Relaxed structures from a DFT study of interstitial He at the Si core of the 90° Shockley partial in SiC (F-43m)

They can include metastable forms and reference structures, such as a clean host or a free molecule. Learned potentials proposed many of the starting structures, and made any amorphous part.

The defect in the dipole's cell (C288HeSi288), relaxed in r2SCAN:
577
Lattice="15.0888 -15.1411 0.0158 16.9147 15.1411 -0.0209 0 0 12.3218" pbc="T T T"
Si 17.454 -12.284 0.012
C 12.053 -10.414 0.013
Si 13.835 -9.778 0.011
C 8.442 -7.879 0.021
C 13.823 -7.882 0.009
Si 15.608 -7.254 0.008
Si 10.24 -7.239 0.007
C 15.645 -5.363 0.007
C 20.927 -5.382 0.007
Si 22.699 -4.787 0.023
Si 6.598 -4.69 0.018
Si 12.09 -4.714 0.004
Si 17.432 -4.734 0.005
C 22.752 -2.901 0.025
C 27.842 -2.917 0.009
C 6.519 -2.796 0.016
C 12.196 -2.822 0.003
C 17.539 -2.845 0.002
Si 2.862 -2.196 0.011
Si 14.036 -2.196 0.004
C 2.604 -0.309 0.029
C 14.299 -0.313 0.003
Si 0.803 0.321 0.003
Si 6.047 0.365 0.012
C 16.28 2.212 -0.001
C 27.266 2.159 0.007
Si 18.081 2.843 -0.004
Si 29.042 2.831 -0.004
Si 12.831 2.903 -0.001
C 18.154 4.734 0.002
C 23.548 4.684 0.031
C 12.87 4.768 0.006
Si 25.351 5.333 0.008
Si 14.631 5.38 0.004
Si 19.95 5.355 0.007
C 9.339 7.242 -0.002
C 14.635 7.256 0.007
C 19.965 7.254 0.005
Si 11.103 7.852 0.02
Si 16.399 7.888 0.002
Si 21.754 7.889 0.01
C 11.079 9.715 0.048
C 16.359 9.774 -0.002
C 21.728 9.791 0.001
Si 12.825 10.355 0.007
Si 18.122 10.408 -0.005
C 18.021 12.297 -0.014
Si 14.467 12.908 -0.016
Si 10.937 0.509 0.133
Si 23.544 2.757 0.067
Si 24.521 -2.324 0.172
C 25.055 -0.5 0.608
Si 8.855 0.525 1.147
C 26.588 -0.493 1.318
C 13.05 -12.935 1.548
C 20.029 -10.367 1.531
Si 16.505 -9.771 1.548
C 11.129 -7.885 1.55
C 16.49 -7.884 1.547
C 21.775 -7.883 1.538
Si 18.261 -7.251 1.545
C 12.966 -5.351 1.55
C 18.292 -5.369 1.545
Si 20.067 -4.754 1.546
Si 9.364 -4.659 1.512
Si 14.772 -4.729 1.548
C 20.15 -2.869 1.541
C 14.881 -2.836 1.549
C 9.408 -2.728 1.453
Si 16.698 -2.204 1.541
Si 11.341 -2.148 1.529
C 22.172 -0.382 1.491
C 16.939 -0.317 1.527
Si 18.763 0.311 1.5
Si 30.169 0.312 1.513
C 3.255 2.23 1.533
C 13.652 2.222 1.541
C 18.962 2.2 1.53
C 8.456 2.325 1.462
Si 20.795 2.805 1.535
Si 4.978 2.903 1.516
Si 15.428 2.851 1.542
Si 10.208 2.952 1.524
C 15.496 4.737 1.544
C 20.846 4.71 1.545
C 26.243 4.668 1.542
C 10.222 4.799 1.538
Si 6.695 5.401 1.507
Si 11.991 5.383 1.545
Si 17.275 5.368 1.543
C 17.288 7.258 1.543
Si 13.746 7.874 1.548
Si 19.067 7.888 1.543
C 19.033 9.783 1.539
Si 15.459 10.395 1.539
Si 20.811 10.421 1.54
C 15.366 12.281 1.526
Si 17.103 12.93 1.526
C 16.882 14.822 1.52
Si 14.812 -12.295 1.552
C 14.737 -10.406 1.55
Si 11.13 -9.803 1.554
Si 12.929 -7.253 1.55
Si 23.545 -7.294 1.551
Si 7.543 -7.229 1.563
C 23.541 -5.446 1.56
C 7.546 -5.296 1.555
Si 25.29 -4.838 1.626
C 3.797 -2.825 1.559
Si 21.924 -2.272 1.555
Si 26.963 -2.329 1.557
Si 5.564 -2.168 1.581
C 5.296 -0.257 1.608
C 11.767 -0.297 1.59
Si 3.465 0.344 1.561
Si 13.508 0.33 1.56
Si 26.268 2.729 1.554
Si 22.653 5.33 1.57
C 11.988 7.245 1.557
C 22.666 7.253 1.553
C 13.711 9.75 1.55
C 25.261 -2.995 1.716
He 7.342 -1.039 1.743
C 24.383 2.108 1.658
Si 23.919 0.233 1.871
C 9.127 -0.272 2.899
C 29.274 -0.336 3.013
Si 21.341 0.269 3.02
Si 27.399 0.265 2.965
Si 7.579 2.946 3.011
C 7.579 4.8 3.041
C 15.711 -12.926 3.091
Si 17.461 -12.286 3.093
C 12.049 -10.421 3.091
C 17.393 -10.402 3.088
Si 13.833 -9.782 3.089
Si 19.148 -9.761 3.081
C 8.441 -7.883 3.1
C 13.823 -7.886 3.088
C 19.131 -7.889 3.083
Si 15.607 -7.256 3.087
Si 20.894 -7.275 3.081
Si 10.236 -7.23 3.087
C 15.646 -5.366 3.086
C 20.903 -5.417 3.086
C 10.256 -5.301 3.075
Si 22.668 -4.846 3.093
Si 12.081 -4.703 3.09
Si 17.432 -4.735 3.084
Si 6.643 -4.644 3.107
C 22.675 -3.02 3.091
C 27.845 -2.903 3.104
C 12.167 -2.804 3.099
C 17.536 -2.848 3.082
C 6.624 -2.702 3.117
Si 2.854 -2.199 3.096
Si 14.028 -2.189 3.092
Si 19.326 -2.223 3.078
Si 8.632 -2.121 3.055
C 2.614 -0.308 3.09
C 14.303 -0.307 3.113
C 19.548 -0.335 3.058
Si 0.816 0.323 3.073
Si 16.109 0.324 3.087
Si 10.881 0.351 3.099
C 11.021 2.241 3.06
C 16.288 2.212 3.079
C 21.659 2.157 3.098
C 27.241 2.164 3.067
C 5.821 2.352 3.067
Si 18.088 2.841 3.075
Si 29.03 2.82 3.063
Si 12.794 2.857 3.077
C 12.848 4.737 3.084
C 18.159 4.735 3.08
C 23.545 4.682 3.131
Si 25.351 5.329 3.089
Si 9.342 5.399 3.073
Si 14.619 5.364 3.083
Si 19.955 5.357 3.085
C 14.627 7.245 3.087
C 9.337 7.252 3.083
C 19.973 7.261 3.083
Si 11.106 7.847 3.103
Si 16.394 7.882 3.083
Si 21.767 7.902 3.089
C 11.089 9.699 3.131
C 16.355 9.769 3.079
C 21.754 9.821 3.08
Si 12.824 10.358 3.096
Si 18.118 10.405 3.077
C 18.016 12.294 3.069
Si 14.461 12.917 3.058
Si 5.993 0.501 3.214
Si 23.532 2.758 3.188
Si 24.356 -2.348 3.269
C 23.844 -0.514 3.733
Si 8.11 0.505 4.237
C 22.305 -0.502 4.406
C 26.731 -0.38 4.55
C 8.436 2.317 4.545
C 13.035 -12.938 4.624
Si 14.806 -12.3 4.629
C 14.733 -10.409 4.63
C 20.028 -10.364 4.63
Si 11.148 -9.78 4.632
Si 16.502 -9.774 4.628
C 11.139 -7.872 4.626
C 16.487 -7.887 4.627
C 21.777 -7.881 4.621
Si 18.258 -7.255 4.624
Si 23.545 -7.284 4.638
Si 7.543 -7.234 4.642
Si 12.935 -7.248 4.627
C 12.972 -5.351 4.625
C 18.287 -5.376 4.625
C 23.543 -5.429 4.646
C 7.549 -5.306 4.641
Si 20.06 -4.767 4.624
Si 9.366 -4.67 4.631
Si 14.776 -4.729 4.626
C 20.135 -2.893 4.622
C 3.797 -2.834 4.63
C 14.888 -2.84 4.626
C 9.418 -2.743 4.639
Si 21.906 -2.329 4.613
Si 26.957 -2.272 4.634
Si 5.568 -2.156 4.637
Si 16.7 -2.204 4.623
C 16.943 -0.318 4.623
Si 3.413 0.333 4.648
Si 18.744 0.315 4.604
Si 30.149 0.31 4.573
C 3.252 2.228 4.622
C 13.64 2.222 4.622
C 18.95 2.205 4.619
Si 15.425 2.847 4.619
Si 20.776 2.82 4.623
Si 26.338 2.808 4.64
Si 4.976 2.909 4.62
Si 10.194 2.9 4.597
C 15.493 4.735 4.623
C 20.839 4.72 4.63
C 26.278 4.712 4.625
C 10.214 4.766 4.609
Si 6.698 5.399 4.593
Si 11.983 5.37 4.627
Si 17.274 5.365 4.621
C 11.985 7.235 4.639
C 17.287 7.255 4.622
C 22.663 7.258 4.634
Si 13.745 7.867 4.629
Si 19.067 7.885 4.623
C 13.713 9.741 4.63
C 19.031 9.779 4.617
Si 15.458 10.396 4.618
Si 20.809 10.419 4.618
C 15.364 12.286 4.605
Si 17.103 12.931 4.606
C 16.883 14.824 4.587
Si 25.299 -4.827 4.685
C 25.276 -2.975 4.741
Si 11.308 -2.153 4.659
C 5.158 -0.287 4.684
C 11.591 -0.269 4.699
Si 13.445 0.34 4.651
C 24.556 2.142 4.743
Si 22.647 5.341 4.652
Si 24.987 0.259 4.956
C 7.825 -0.285 5.954
Si 8.318 -2.139 6.101
C 19.636 -0.338 6.104
C 29.357 -0.339 6.128
Si 21.514 0.26 6.05
Si 27.564 0.264 6.084
C 21.69 2.158 6.14
C 5.872 2.255 6.144
Si 7.587 2.932 6.099
C 7.578 4.789 6.127
Si 9.343 5.386 6.148
C 18.025 12.298 6.15
Si 14.466 12.908 6.146
C 15.706 -12.926 6.172
Si 17.456 -12.286 6.173
C 12.053 -10.414 6.174
C 17.393 -10.398 6.169
Si 13.835 -9.778 6.172
Si 19.146 -9.743 6.163
C 8.443 -7.882 6.182
C 13.823 -7.882 6.17
C 19.136 -7.87 6.164
Si 15.608 -7.254 6.168
Si 20.905 -7.255 6.162
Si 10.241 -7.242 6.169
C 15.645 -5.363 6.168
C 20.926 -5.382 6.167
C 10.274 -5.331 6.157
Si 22.699 -4.787 6.184
Si 6.599 -4.696 6.179
Si 12.092 -4.716 6.166
Si 17.433 -4.734 6.165
C 22.752 -2.901 6.186
C 27.842 -2.917 6.17
C 6.523 -2.805 6.176
C 12.201 -2.824 6.167
C 17.54 -2.845 6.163
Si 2.868 -2.196 6.176
Si 14.039 -2.197 6.167
Si 19.338 -2.221 6.154
C 2.61 -0.309 6.195
C 14.301 -0.314 6.167
Si 0.806 0.322 6.167
Si 16.098 0.323 6.154
Si 6.049 0.36 6.176
C 16.28 2.212 6.16
C 27.266 2.159 6.169
C 11.073 2.347 6.152
Si 18.081 2.843 6.157
Si 23.544 2.757 6.228
Si 29.042 2.83 6.157
Si 12.826 2.899 6.161
C 18.154 4.734 6.163
C 23.548 4.683 6.192
C 12.867 4.765 6.167
Si 25.351 5.332 6.169
Si 14.629 5.378 6.165
Si 19.95 5.355 6.168
C 9.338 7.241 6.159
C 14.634 7.255 6.168
C 19.965 7.254 6.166
Si 11.102 7.851 6.181
Si 16.398 7.888 6.163
Si 21.754 7.888 6.171
C 11.079 9.714 6.209
C 16.36 9.775 6.159
C 21.729 9.79 6.161
Si 12.825 10.355 6.168
Si 18.123 10.409 6.157
Si 24.521 -2.324 6.333
Si 10.919 0.501 6.298
C 25.055 -0.5 6.769
Si 8.816 0.505 7.319
C 26.588 -0.493 7.479
C 9.411 -2.733 7.613
C 8.449 2.318 7.623
C 13.05 -12.934 7.709
Si 14.812 -12.295 7.713
C 14.737 -10.406 7.711
C 20.029 -10.367 7.691
Si 11.131 -9.803 7.716
Si 16.505 -9.771 7.709
C 11.13 -7.887 7.712
C 16.49 -7.885 7.708
C 21.774 -7.882 7.698
Si 12.93 -7.254 7.712
Si 18.261 -7.251 7.706
Si 23.545 -7.294 7.711
Si 7.544 -7.23 7.724
C 12.968 -5.352 7.712
C 18.292 -5.369 7.706
C 23.541 -5.446 7.721
C 7.549 -5.297 7.714
Si 20.067 -4.754 7.707
Si 9.367 -4.661 7.674
Si 14.773 -4.729 7.709
C 20.15 -2.869 7.702
C 3.822 -2.812 7.72
C 14.883 -2.837 7.711
Si 21.924 -2.272 7.716
Si 26.962 -2.329 7.718
Si 11.341 -2.15 7.69
Si 16.699 -2.204 7.702
Si 5.608 -2.143 7.735
C 22.172 -0.382 7.652
C 16.94 -0.318 7.689
Si 3.478 0.343 7.725
Si 13.504 0.329 7.721
Si 18.764 0.311 7.661
Si 30.17 0.312 7.674
C 3.259 2.229 7.694
C 13.649 2.221 7.702
C 18.962 2.2 7.691
Si 26.268 2.728 7.715
Si 20.796 2.805 7.696
Si 4.981 2.904 7.676
Si 10.2 2.947 7.684
Si 15.427 2.851 7.702
C 15.496 4.737 7.704
C 20.846 4.71 7.706
C 26.243 4.667 7.703
C 10.219 4.795 7.699
Si 22.654 5.33 7.731
Si 6.695 5.402 7.667
Si 11.989 5.381 7.706
Si 17.275 5.369 7.703
C 11.987 7.243 7.718
C 17.289 7.26 7.704
C 22.666 7.254 7.714
Si 13.746 7.873 7.71
Si 19.07 7.892 7.704
C 13.711 9.75 7.711
C 19.038 9.788 7.7
Si 15.459 10.396 7.7
Si 20.818 10.432 7.7
C 15.366 12.281 7.687
Si 17.105 12.931 7.687
C 16.883 14.822 7.681
Si 25.29 -4.838 7.787
C 5.334 -0.256 7.773
C 11.76 -0.298 7.751
C 24.383 2.108 7.82
C 25.261 -2.995 7.877
Si 23.919 0.233 8.032
C 9.095 -0.275 9.047
Si 27.399 0.265 9.126
C 17.394 -10.402 9.249
Si 19.148 -9.761 9.242
C 13.823 -7.887 9.25
C 19.131 -7.888 9.244
Si 15.608 -7.256 9.248
Si 20.894 -7.274 9.241
Si 10.236 -7.231 9.248
C 15.646 -5.366 9.247
C 20.903 -5.417 9.247
C 10.258 -5.302 9.235
Si 17.432 -4.735 9.246
C 17.537 -2.848 9.243
Si 19.327 -2.224 9.24
Si 8.602 -2.101 9.183
C 2.62 -0.306 9.249
C 19.548 -0.335 9.219
C 29.274 -0.336 9.173
Si 0.819 0.323 9.233
Si 16.108 0.324 9.247
Si 21.342 0.269 9.181
C 11.017 2.239 9.22
C 16.288 2.212 9.24
C 27.242 2.164 9.228
C 5.821 2.354 9.228
Si 18.088 2.842 9.235
Si 29.031 2.82 9.224
Si 12.791 2.856 9.237
Si 7.577 2.951 9.171
C 12.847 4.736 9.245
C 18.16 4.736 9.241
C 7.578 4.804 9.201
Si 9.342 5.4 9.234
Si 14.618 5.364 9.244
Si 19.957 5.359 9.245
C 14.628 7.245 9.247
C 9.337 7.253 9.244
C 19.976 7.265 9.244
Si 16.395 7.883 9.244
Si 21.77 7.907 9.249
C 16.357 9.771 9.24
C 21.761 9.831 9.241
Si 18.121 10.407 9.237
C 18.022 12.296 9.228
Si 14.461 12.917 9.219
C 15.713 -12.926 9.251
Si 17.463 -12.286 9.254
C 12.049 -10.421 9.252
Si 13.833 -9.782 9.251
C 8.441 -7.882 9.261
Si 22.668 -4.846 9.254
Si 12.082 -4.703 9.251
Si 6.651 -4.635 9.26
C 22.675 -3.02 9.252
C 27.845 -2.903 9.265
C 12.167 -2.805 9.259
C 6.645 -2.667 9.259
Si 2.863 -2.197 9.252
Si 14.027 -2.19 9.253
C 14.301 -0.307 9.273
Si 10.867 0.349 9.251
C 21.659 2.157 9.259
Si 23.533 2.758 9.349
C 23.545 4.683 9.292
Si 25.351 5.329 9.251
Si 11.106 7.847 9.264
C 11.089 9.699 9.291
Si 12.824 10.358 9.257
Si 24.356 -2.348 9.43
Si 6.013 0.504 9.372
C 23.844 -0.514 9.894
Si 8.109 0.519 10.398
C 22.305 -0.502 10.567
C 26.731 -0.38 10.711
Si 30.149 0.31 10.732
C 8.439 2.328 10.704
C 16.883 14.824 10.745
C 13.035 -12.938 10.785
Si 14.806 -12.3 10.79
C 14.733 -10.409 10.791
C 20.028 -10.363 10.791
Si 11.148 -9.78 10.793
Si 16.502 -9.774 10.789
C 11.139 -7.872 10.788
C 16.488 -7.887 10.788
C 21.777 -7.88 10.782
Si 18.258 -7.255 10.785
Si 23.546 -7.284 10.799
Si 7.543 -7.23 10.802
Si 12.935 -7.248 10.789
C 12.972 -5.351 10.786
C 18.287 -5.376 10.786
C 23.543 -5.429 10.807
C 7.548 -5.298 10.8
Si 20.06 -4.767 10.785
Si 25.299 -4.827 10.846
Si 9.365 -4.664 10.787
Si 14.776 -4.729 10.787
C 20.136 -2.893 10.783
C 3.803 -2.83 10.788
C 14.887 -2.84 10.787
C 9.407 -2.736 10.778
Si 21.906 -2.329 10.774
Si 26.957 -2.272 10.795
Si 11.3 -2.152 10.813
Si 16.7 -2.204 10.784
Si 5.572 -2.143 10.795
C 5.162 -0.28 10.84
C 16.942 -0.318 10.783
Si 3.415 0.335 10.808
Si 13.443 0.341 10.807
Si 18.744 0.315 10.765
C 3.252 2.23 10.784
C 13.64 2.223 10.781
C 18.95 2.205 10.779
Si 15.426 2.848 10.779
Si 20.776 2.82 10.784
Si 26.338 2.808 10.801
Si 4.977 2.91 10.78
Si 10.196 2.905 10.757
C 15.494 4.736 10.783
C 20.84 4.721 10.79
C 26.278 4.713 10.786
C 10.216 4.77 10.769
Si 22.647 5.342 10.813
Si 6.698 5.401 10.754
Si 11.984 5.372 10.788
Si 17.275 5.366 10.782
C 11.986 7.237 10.8
C 17.288 7.256 10.783
C 22.663 7.261 10.795
Si 13.746 7.868 10.789
Si 19.068 7.887 10.783
C 13.713 9.742 10.79
C 19.034 9.781 10.777
Si 15.459 10.396 10.778
Si 20.812 10.423 10.779
C 15.364 12.286 10.764
Si 17.104 12.932 10.764
C 25.276 -2.975 10.902
C 11.582 -0.268 10.853
C 24.556 2.142 10.904
Si 24.987 0.259 11.117
C 7.847 -0.265 12.097
Si 8.326 -2.135 12.239
Si 21.514 0.26 12.211
Si 27.565 0.264 12.244
C 15.705 -12.926 12.332
C 17.393 -10.397 12.33
Si 19.146 -9.743 12.324
C 19.136 -7.87 12.325
Si 20.905 -7.255 12.323
C 10.271 -5.326 12.316
Si 19.338 -2.221 12.315
C 19.636 -0.338 12.265
C 29.357 -0.339 12.289
Si 16.097 0.324 12.314
C 21.69 2.158 12.301
C 5.873 2.259 12.305
C 11.079 2.354 12.311
Si 7.589 2.936 12.259
C 7.578 4.791 12.288
Si 9.344 5.388 12.309
